Computed values

Within HSE06, vanadium incorporated on the hafnium sublattice (11-fold site) in Hf<sub>3</sub>NbAl<sub>2</sub> [P-3m1] (1 in every 18 substituted) is found to have a density of states within about 0.4 eV of the Fermi energy of 0.599 states/eV per atom.
A neutral vacant calcium site (Va<sub>Ca</sub>) (8-fold site) in Ca<sub>3</sub>Ga<sub>3</sub>Si [P-1] (28-site supercell) was studied in HSE06, where its density of states within about 0.4 eV of the Fermi energy equals 0.379 states/eV per atom.
Beryllium incorporated on the silicon sublattice (Be<sub>Si</sub>) in Mn5Si3-type Y<sub>5</sub>Si<sub>3</sub> (1 in every 18 substituted) was studied in PBEsol, where its density of states within about 0.4 eV of the Fermi energy equals 0.727 states/eV per atom.
Within PBEsol, a neutral Y-on-La antisite (site 3 of 5) in La12Y3Sc [P4/mmm] (32-atom cell) is found to have a density of states within about 0.4 eV of the Fermi energy of 1.464 states/eV per atom.
Within r2SCAN+SOC, neutral interstitial hydrogen (H<sub>i</sub>) in Zr<sub>3</sub>TiN<sub>4</sub> [I4/mmm] (32-site supercell) is found to have a density of states within about 0.4 eV of the Fermi energy of 0.376 states/eV per atom.
Within HSE12s, MoIr<sub>2</sub>Co [Amm2] is found to have a density of states within about 0.4 eV of the Fermi energy of 0.424 states/eV per atom, a spin polarization around the Fermi energy of 11.39 % and a highest spin magnetic moment among all atomic sites of 2.365 Bohr magnetons.
Within r2SCAN, RhCo<sub>2</sub>Al<sub>3</sub> [P4/mmm] is found to have a density of states within about 0.4 eV of the Fermi energy of 0.301 states/eV per atom, a spin polarization around the Fermi energy of 38.09 % and a highest spin magnetic moment among all atomic sites of 0.445 Bohr magnetons.
Within TM, Ni substituting for Ir (next to 12 Ir) in RuIr [P-6m2] (6.25% Ni) is found to have a density of states within about 0.4 eV of the Fermi energy of 0.972 states/eV per atom.
S substituting for B in Mn2FeB2 [P4/mbm] (25% S) was studied in r2SCAN, where its density of states within about 0.4 eV of the Fermi energy equals 0.413 states/eV per atom, its spin polarization around the Fermi energy equals 8.72 %, its total spin moment per cell equals 15.63 Bohr magnetons and its highest spin magnetic moment among all atomic sites equals 3.055 Bohr magnetons.
Within HISS, a neutral Ag vacancy (next to 6 Ag and 6 Al) in Ag4Al3 [Immm] (35-atom cell) is found to have a density of states within about 0.4 eV of the Fermi energy of 0.237 states/eV per atom.
Within PBEsol, CsRb<sub>3</sub>K<sub>2</sub>As<sub>2</sub> [P3m1] is found to have a density of states within about 0.4 eV of the Fermi energy of 0.751 states/eV per atom.
Nickel incorporated on the niobium sublattice (Ni<sub>Nb</sub>) (7-fold site) in Nb<sub>5</sub>Se<sub>4</sub> [I4/m] (1 in every 15 substituted) was studied in PBEsol, where its density of states within about 0.4 eV of the Fermi energy equals 0.497 states/eV per atom.
Antimony incorporated on the silicon sublattice (Sb<sub>Si</sub>) in Zr<sub>5</sub>Si<sub>3</sub> [P-31m] (1 in every 18 substituted) was studied in PBEsol, where its density of states within about 0.4 eV of the Fermi energy equals 0.532 states/eV per atom.
Ta<sub>6</sub>Co<sub>7</sub> [R-3m] was studied in r2SCAN+rVV10, where its density of states within about 0.4 eV of the Fermi energy equals 1.086 states/eV per atom.
Within HSE06, a neutral vacant silver site (Va<sub>Ag</sub>) (12-fold site) in ScAg<sub>8</sub>Zn<sub>4</sub> [C2/m] (26-site supercell) is found to have a density of states within about 0.4 eV of the Fermi energy of 0.356 states/eV per atom.
Ti<sub>2</sub>Nb<sub>4</sub>Ni<sub>9</sub> [Cm] was studied in r2SCAN, where its density of states within about 0.4 eV of the Fermi energy equals 0.902 states/eV per atom and its alloy formation enthalpy from the C2/m parent compounds Ti<sub>2</sub>Ni<sub>3</sub> and Nb<sub>2</sub>Ni<sub>3</sub> equals 1.525 meV atom⁻¹.
Within PBEsol, palladium incorporated on the germanium sublattice (Pd<sub>Ge</sub>) in Hf<sub>3</sub>Ge<sub>2</sub> [P4/mbm] (1 in every 12 substituted) is found to have a density of states within about 0.4 eV of the Fermi energy of 0.709 states/eV per atom.
Tantalum incorporated on the titanium sublattice (Ta<sub>Ti</sub>) in TiW<sub>6</sub> [R-3m] (1 in every 4 substituted) was studied in optB88-vdW, where its density of states within about 0.4 eV of the Fermi energy equals 0.436 states/eV per atom.
Within r2SCAN+SOC, HfTaNbC<sub>3</sub> [P4mm] is found to have a density of states within about 0.4 eV of the Fermi energy of 0.287 states/eV per atom.
Cadmium incorporated on the calcium sublattice (Cd<sub>Ca</sub>) in Sr<sub>3</sub>Ca<sub>2</sub>Al<sub>5</sub>Sn [P-6m2] (with 25% cadmium) was studied in AM05, where its density of states within about 0.4 eV of the Fermi energy equals 0.460 states/eV per atom.
Niobium incorporated on the bismuth sublattice (Nb<sub>Bi</sub>) in bismuth oxytelluride [I4/mmm] (1 in every 10 substituted) was studied in LDA, where its density of states within about 0.4 eV of the Fermi energy equals 0.257 states/eV per atom.
Within r2SCAN+SOC, a neutral Hf vacancy in HfZrNb2N4 [P3m1] (32-atom cell) is found to have a density of states within about 0.4 eV of the Fermi energy of 0.303 states/eV per atom.
Within vdW-DF3-opt1, silicon incorporated on the indium sublattice (Si<sub>In</sub>) (4-fold site) in Ba<sub>2</sub>AuIn<sub>3</sub>Al<sub>4</sub> [P-4m2] (with 6.67% silicon) is found to have a density of states within about 0.4 eV of the Fermi energy of 0.392 states/eV per atom.
A neutral vacant palladium site (Va<sub>Pd</sub>) in LaIrPdGa<sub>2</sub> [P4/nmm] (30-site supercell) was studied in HSE06, where its density of states within about 0.4 eV of the Fermi energy equals 0.541 states/eV per atom.
Within AM05, arsenic incorporated on the iridium sublattice (As<sub>Ir</sub>) in Cu3Au-type VIr<sub>3</sub> (with 4.17% arsenic) is found to have a density of states within about 0.4 eV of the Fermi energy of 0.773 states/eV per atom.
Within rev-vdW-DF2, Ba<sub>6</sub>RhPd<sub>2</sub>Au [R3] is found to have a density of states within about 0.4 eV of the Fermi energy of 0.587 states/eV per atom.
Within rVV10, Zr2Pt4S6AsSe5 [Cm] (close pair) is found to have a density of states within about 0.4 eV of the Fermi energy of 0.221 states/eV per atom.
Within LDA, Ag substituting for Pd (site 2 of 2) in Co3Pd4Ni [P-6m2] (25% Ag) is found to have a density of states within about 0.4 eV of the Fermi energy of 1.095 states/eV per atom, a spin polarization around the Fermi energy of -65.32 %, a total spin moment per cell of 7.076 Bohr magnetons and a highest spin magnetic moment among all atomic sites of 1.898 Bohr magnetons.
Within r2SCAN, NbVIr<sub>2</sub> [P4/mmm] is found to have a density of states within about 0.4 eV of the Fermi energy of 0.945 states/eV per atom and an alloy formation enthalpy from the P4/mmm parent compounds NbIr and VIr of 14.96 meV atom⁻¹.
Within HSE06, a neutral platinum monovacancy in Pt$_{2}$IrRuLa$_{8}$ [P2/m, no. 10] (periodic cell with 24 atoms) is found to have a density of states within about 0.4 eV of the Fermi energy of 0.905 states/eV per atom.
Titanium incorporated on the zirconium sublattice (Ti<sub>Zr</sub>) in YZr<sub>2</sub>Ga<sub>9</sub> [P4/mmm] (1 in every 4 substituted) was studied in HSEsol, where its density of states within about 0.4 eV of the Fermi energy equals 0.338 states/eV per atom.
Within PBEsol, La<sub>2</sub>SiGe [P2<sub>1</sub>/m] is found to have a density of states within about 0.4 eV of the Fermi energy of 0.809 states/eV per atom and an alloy formation enthalpy from the Cmcm parent compounds LaGe and LaSi of 7.796 meV atom⁻¹.